DFT results

LDA run on SnSi3H, free-standing 2D crystal, F substitution at the outermost H sites finished: electron affinity = 6.35 eV
r2SCAN run on TiZnO3 in Pna2_1, (010)-oriented surface, 5.1 Å thick layer finished: electron affinity = 3.41 eV
LDA run on BN in Fmm2, free-standing 2D crystal, 2-layer stack finished: electron affinity = 2.07 eV; vs measured: BN (cubic, F-43m): electron affinity = -0.3 eV
r2SCAN run on Pb3SSeTe in P3m1, (11-20)-oriented surface, 8.6 Å thick layer finished: electron affinity = 3.51 eV
PBE run on BeNaAs in P6_3/mmc, (11-20)-oriented surface, 7.6 Å thick layer finished: electron affinity = 2.83 eV
PBE run on SnCd2F6 in I4/mmm, (100) surface, 4.0 Å film finished: electron affinity = 4.19 eV
vdW-DF-C09 run on CuAgS in Cmcm, (100)-oriented surface, 7.8 Å thick layer finished: electron affinity = 4.02 eV
HSE06 run on Sb2Se3 in Pnma, sheet, 1 layer finished: electron affinity = 4.25 eV; vs measured: Sb2Se3 (Pnma): electron affinity = 4.15 eV
r2SCAN run on InSe, Ga substituting for In in a sheet, 1 in 16 finished: electron affinity = 3.62 eV
HSE06@PBE run on zinc-blende BP, (110)-oriented surface, 9.6 Å thick layer finished: electron affinity = 4.80 eV
PBE0@PBE run on GaInSe2 in R3m, free-standing 2D crystal, 2-layer stack (remark: doubtful) finished: electron affinity = 4.19 eV
r2SCAN run on NaCl, film, in (001) orientation,, ~14 Å thick, outermost Na replaced by Ag finished: electron affinity = 3.70 eV
PBE+D3(BJ) run on CaFCl in P6_3/mmc, (11-20)-oriented surface, 9.8 Å thick layer finished: electron affinity = 0.94 eV
PBE run on AlGa2AsSb2 in P3m1, (11-20)-oriented surface, 8.6 Å thick layer finished: electron affinity = 3.93 eV
HSE03 run on ZrS3, free-standing 2D crystal finished: electron affinity = 4.65 eV
r2SCAN run on ZnSiCl6, free-standing 2D crystal finished: electron affinity = 3.48 eV